DFT results

We ran rev-vdW-DF2 on tetragonal Br2Cd2Cl4CsK (I4/mmm) and found that its theoretical energy gap is 1.3 eV.
We ran r2SCAN on tetragonal PbTa2 (I4/mmm) and found that its theoretical energy gap is 0.0 eV.